First-principles data

When the recoil ejection of HfF from the surface of (-111) surface of monoclinic HfO2, hydroxylated with 2.3 terminal and 2.3 bridging OH groups per nm², after exchange of OH for F at 3.1 per nm² (kick along the outward normal to the group HfF as a whole with ligands that it shared with its neighbours, which has 6 Hf-O and 1 F-Hf bonds to the surface and whose Hf lies 2.01 Å below the highest atom, 1.31 nm² cell at 0 K) is calculated with DFT-r2SCAN, the average QTAIM charge of the O atoms directly bonded to it before the impulse is -1.31 e.
We ran PBEsol ΔSCF on r²SCAN geometries on the complex formed by Be at the Ga position and In at the Ga position in GaN (charge -1, atom: N with 1 Be at 1.78 Å, 2 Ga at 1.92 to 1.93 Å and 1 In at 2.09 Å, 1.8 Å from the defect) (remark: such values missed their lab check) and found that its N 1s BE shift vs. pristine crystal is -0.93 eV.
We ran r²SCAN on HSE06 geometries on Cd at the Si position in 4H-CSi (4H polytype, charge +1, spin 3/2, on the hexagonal site of Si, about C3v symmetry, nucleus: C with 4 Si at 1.88 to 1.89 Å, 2.88 Å from the atom with the most spin, mean of 3 alike, the lower in isotropic coupling's size of 2 such) and found that its spin density integrated over the atom's Voronoi cell is 0.046 electrons.
When an O atom (bonded to 3 In and 1 Zn; 2.97 Å from the defect) at two interstitial H from a split H2 (charge 0; as one H on metal and a hydroxyl; the metals nearest to either H are Zn at 1.7 Å, In at 2.1 Å, In at 2.6 Å, In at 2.8 Å and In at 2.9 Å) in amorphous In-Zn oxide (In:Zn = 2:1) is calculated with DFT-r2SCAN (remark: not checked against measurements; a learned potential made the glass; with the core hole its sign may differ), the O 1s BE shift (initial state only) vs. mean O BE of the defect-free film is 0.19 eV and the initial-state ΔBE(O 1s) vs. the same atom without the defect is -0.04 eV.
When a Zr atom (in Cl2Zr; bonded to 2 Cl, and to 2 O of the surface) of the adsorbed product of the step O-H* + O-ZrCl3* → (O)2ZrCl2* + HCl (earlier: ZrCl4 binds at O-H and loses Cl as HCl) on α-cristobalite SiO2(101) with 4.9 single silanols per nm² (coverage 0.61 per nm²) is calculated with HSE06 ΔSCF on r²SCAN+rVV10 geometries (remark: its lab check passed, but had no case like this; its calibration, in a metal, may not carry over; the product may have lower forms; less sure for a transition metal in a compound), the binding energy E_b of the zirconium 3d5/2 level with respect to the vacuum level of the surface without adsorbates (calibrated to one measured line) is 188.57 eV.
When the reaction Ge-Se + HF → Ge-F + H-Se of one molecule with one Ge-Se bond in GeSe2 with an amorphous structure (at one 2.37 Å bond picked as typical, with the attacked Ge bonded to 4 Se, and the leaving Se to 2 Ge at an angle of 98° to the bond) is calculated with rev-vdW-DF2 on r²SCAN+rVV10 geometries (remark: not checked against measurements; a learned potential made the glass), the ΔE(free molecule + empty glass → pre-reaction complex) is -0.39 eV.
When Hf(NEtMe)4 adsorbed on hydroxylated wurtzite ZnO(0001), with 5.6 bridging OH per nm² (coverage 0.69 per nm², intact) is calculated with r²SCAN+rVV10 (remark: the slab has an unscreened polarization field; a bond of the surface opens), the net atoms-in-molecules (Bader) charge on the adsorbate is 0.03 e and the vacuum-level change caused by the adsorbate is 1.11 eV.
We ran DFT-r2SCAN on an O atom (bonded to 1 Ga and 3 Zn; 3.01 Å from the defect) at an O vacancy holding one H (charge +1; as H on metal; the missing O was bonded to 4 Zn; nearest metals Zn at 1.8 Å, Zn at 2.1 Å, Zn at 2.7 Å, Zn at 2.8 Å and Ga at 3.5 Å) in amorphous InGaZnO_x (In/Ga/Zn molar ratio 1/3/6) (remark: not checked against measurements; a learned potential made the glass; without the cell's charged background, about 0.2 eV higher per unit of positive charge; with the core hole its sign may differ) and found that its O 1s BE shift (initial state only) vs. mean O BE of the defect-free film is -0.28 eV and its initial-state ΔBE(O 1s) vs. the same atom without the defect is 0.16 eV.
When an O atom (bonded to 3 Ga; 2.84 Å from the defect) at an O vacancy holding one H (charge -1; as H on metal; the missing O was bonded to 2 In and 2 Ga; nearest metals In at 1.6 Å, In at 2.1 Å, Ga at 2.2 Å, Ga at 2.3 Å and Zn at 3.4 Å) in amorphous In-Ga-Zn oxide (In:Ga:Zn = 2:3:1) is calculated with DFT-r2SCAN (remark: not checked against measurements; a learned potential made the glass; metals trap two of the electrons, and in HSE06 such forms are almost never as stable as charge +1; without the cell's charged background, about 0.2 eV higher per unit of positive charge; with the core hole its sign may differ), the O 1s BE shift (initial state only) vs. mean O BE of the defect-free film is 0.49 eV and the initial-state ΔBE(O 1s) vs. the same atom without the defect is -0.28 eV.
When an O atom (bonded to 2 Ga and 1 Zn; 3.34 Å from the defect) at an O vacancy (charge +2; the missing O was bonded to 3 Ga; nearest metals Ga at 2.2 Å, Ga at 2.5 Å, Ga at 2.6 Å, Ga at 3.1 Å and Zn at 3.1 Å) in amorphous gallium-zinc oxide (5:1 Ga:Zn) is calculated with DFT-r2SCAN (remark: not checked against measurements; a learned potential made the glass; without the cell's charged background, about 0.2 eV higher per unit of positive charge; with the core hole its sign may differ), the O 1s BE shift (initial state only) vs. mean O BE of the defect-free film is 0.36 eV and the initial-state ΔBE(O 1s) vs. the same atom without the defect is 0.45 eV.
We ran r²SCAN + T-matrix and Boltzmann transport on La at the B position in c-BP (charge +1, 1 unpaired electron, La relaxed off the site, no free-carrier scattering, 1e20 defects/cm³) (remark: this method missed its lab check on dopants that give free carriers; leaves out scattering by the defect's spin or reorientation; rough, as its electronic state depends on the k-points; rough, as an atom is too loosely held to be harmonic) and found that its defect contribution to the mean phonon scattering rate at 1.5 THz is 2.8 ns⁻¹, its defect contribution to the mean phonon scattering rate at 2 THz is 47 ns⁻¹, its defect contribution to the mean phonon scattering rate at 3 THz is 240 ns⁻¹, its defect contribution to the mean phonon scattering rate at 4 THz is 53 ns⁻¹, its defect contribution to the mean phonon scattering rate at 6 THz is 120 ns⁻¹ and its defect contribution to the mean phonon scattering rate at 8 THz is 170 ns⁻¹.
When an In atom (with a share of the trapped electrons; neighbours O at 2.06, 2.09, 2.14 and 2.24 Å; nearest metal Zn at 3.13 Å; 2.09 Å from the defect) at an O vacancy (charge 0; the missing O was bonded to 3 In and 1 Zn; nearest metals Zn at 1.9 Å, In at 1.9 Å, In at 2.1 Å, In at 2.3 Å and Ga at 3.3 Å) in amorphous In-Ga-Zn oxide (In:Ga:Zn = 2:1:3) is calculated with LAK on r²SCAN geometries (remark: such values missed their lab check, which had only other elements; a learned potential made the glass; the sign means little, as η is near 1), the quadrupole coupling constant C_Q of ¹¹⁵In is 152 MHz and the η (EFG) is 0.90.